Calculated properties

crystal & space group & system & theory & remark & result \\
\hline
an As dangling bond (backed by three Ga) with added OH near the interface of HfO2 on GaAs(110) & - & 1.1 Å into the GaAs from interface 2, the lower (110) face of GaAs against HfO2 & TASK & one site in one model; one charge is only metastable; a lower structure may be missing; the passivant also bonds to other atoms; the passivant doesn't stay bonded at the defect; the defect moves or rebonds away from this site; its depth differs with its charge; the same calculation in HSE06 missed its lab check & transition level above valence band of GaAs (0/-1) -0.70 eV \\
clean Rh(111) & - & band of the bend of CH bonded to two C and Co (the 2nd highest in wavenumber of 6 such; one mode per cell) at the reacting site after the step CoCp(CO)2 → Co(C5H5)(CO)* + CO*, 1.0 nm² supercell & r2SCAN+rVV10 & such values missed their lab check in r2SCAN+rVV10; the product may have lower forms & harmonic wavenumber 1272 cm-1; harmonic wavenumber with D in place of H 999 cm-1 \\
gaseous AsH2(NEtMe) & - & name: (ethylmethylamino)arsine & binary-encounter-Bethe (BEB) theory on G0W0 levels//ωB97X-D3(BJ) & not checked against measurements & total electron-impact ionization cross section at 10 eV 0.254 Å²; total electron-impact ionization cross section at 12 eV 0.947 Å²; total electron-impact ionization cross section at 15 eV 2.72 Å²; total electron-impact ionization cross section at 20 eV 6.45 Å²; total electron-impact ionization cross section at 30 eV 11.7 Å²; total electron-impact ionization cross section at 50 eV 15.7 Å² \\
polar orthorhombic (Pca21) Hf0.5Zr0.5O2 with Gd on 6.25% of the cation sites, Ge on 3.12% of the cation sites and compensating vacancies on 1.56% of the O sites & - & stress-free, one quasi-random Zr15Hf14Gd2GeO63 cell & DFT-PBEsol & not checked against measurements & mean optical permittivity 5.24 \\
V atom occupying an Hf site in amorphous Hf41Si11N48 & - & arithmetic mean over sites & DFT-r2SCAN & not checked against measurements; a learned potential made the glass; some hops differ from the host atom's; sites were chosen for an easy hop of the host's atom & binding energy to a neighbouring Hf vacancy (positive if they attract) -0.42 eV; activation energy of the vacancy hop relative to Hf's own (barrier difference less binding) -0.36 eV \\
Ir(acac)2(ad) + H(ad) → Ir(acac)(ad) + acacH(ad) on the (100) face of iridium & - & Hacac: acetylacetone (enol), acac: acetylacetonate & harmonic transition-state theory on rev-vdW-DF2 & this method missed its lab check on barriers; the saddle is only one stage's, and another may be higher; the barrier may be far too high, as the path may not begin at the reactant's lowest pose; DFT didn't follow the whole path; the saddle is mainly another motion than the bond's breaking & log10 of the forward rate constant in s⁻¹ (200 °C, per site at unit coverages) -9.9; log10 of the forward rate constant in s⁻¹ (300 °C, per site at unit coverages) -6.0; log10 of the forward rate constant in s⁻¹ (400 °C, per site at unit coverages) -3.2; log10 of the backward rate constant in s⁻¹ (300 °C, per site at unit coverages) -6.0 \\
wurtzite AlN & P63mc & Ca on Al's site next to Zn on Al's site, charge +1, spin 3/2, about Cs symmetry, nucleus: Al with 4 N at 1.86 to 1.89 Å, 3.97 Å from the atom with the most spin, mean of 2 alike & r2SCAN on HSE06 geometries & a state with opposed spins is lower; the ground state is unsure & quadrupole coupling eQVzz/h of ²⁷Al -3.06 MHz; net spin on the atom (in its Voronoi cell) -0.003 electrons \\
slab of Ge(110) whose top-layer atoms are each capped with one H & - & etch step (*Ge)(*GeH)2GeBr + H2O(g) → (*Ge)(*GeH)GeBr(OH) + *GeH2 (H2O breaking the Ge-Ge chain bond), 1.36 nm² supercell & r2SCAN+rVV10 & its k-points omit Γ, so the gap may be too wide & theoretical gap of the thin slab with its surface states (before the step) 2.11 eV; theoretical gap of the thin slab with its surface states (at the transition state) 1.53 eV; theoretical gap of the thin slab with its surface states (with the products adsorbed) 1.87 eV \\
gas-phase reaction [RhCl(PF3)2]2 → 2 RhCl(PF3)2 & - & - & ωB97M-V//PBE0-D3(BJ) & not checked against measurements & dissociation enthalpy at 298 K 252.3 kJ/mol; Gibbs energy of reaction at 298 K and 1 bar 186 kJ/mol; Gibbs energy of reaction at 500 K and 1 bar 139 kJ/mol; Gibbs energy of reaction at 700 K and 1 bar 94 kJ/mol \\
F/NH-terminated β-Si3N4(0001) (6.0 F/nm², 6.0 NH/nm²) & - & etch step (*N)2(*NH)SiF + H2O(g) → (*N)(*NH)SiF(OH) + *NH (H2O breaking the Si-N back bond (to *N)), 1.50 nm² supercell & r2SCAN+rVV10 & this method missed its lab check on barriers & activation barrier (from the adsorbed state) 1.74 eV; transition-state energy (relative to the separated reactants) 1.29 eV; reverse barrier 0.63 eV \\
Si4O5N2/Si(001) stack & - & Si atom (bonded to 2 O at 1.60 to 1.75 Å and 2 N at 1.67 Å; 1.6 Å from the defect's centre; 1.0 Å into the amorphous Si4O5N2 from the interface) at an N vacancy (charge +1; 0.4 Å into the amorphous Si4O5N2 from the interface) in a stack & HSE06 ΔSCF & atoms' shifts narrowly missed their lab check; one small model of the interface; atoms move off their sites; the frozen core made Si's shifts 12% too large in test molecules; includes this model's interface dipole & core-level Si 2p binding-energy shift (relative to the mean line inside the Si without the defect) 3.77 eV \\
amorphous In-Ga oxide (In:Ga = 1:2) & - & O atom (bonded to 3 Ga; 3.23 Å from the defect) at interstitial H (charge +1; as a hydroxyl; nearest metals Ga at 2.6 Å, Ga at 2.6 Å, Ga at 2.7 Å, Ga at 3.1 Å and In at 3.3 Å) & DFT-r2SCAN & such values missed their lab check; a learned potential made the glass; includes a lasting rearrangement of the glass & quadrupole coupling C_Q of ¹⁷O 5.27 MHz; field-gradient asymmetry η 0.18 \\